{"compound": "SSeW", "system": "2D sheet", "method": "LDA", "average nearest-neighbor distance ⟨dNN⟩ [Å]": 2.429, "thickness d from the bottommost to the topmost atom [Å]": 3.438, "a-axis length [Å]": 5.522, "average distance from Se to its 3 nearest neighbors [Å]": 2.517, "average distance from S to its 3 nearest neighbors [Å]": 2.387}
{"compound": "Sb2STe2", "space_group": "R3m", "system": "sheet, 2 layers", "method": "PBE+D3(BJ)", "average nearest-neighbor distance ⟨dNN⟩ [Å]": 2.899, "thickness d from the bottommost to the topmost atom [Å]": 16.82, "average interlayer distance d [Å]": 9.688}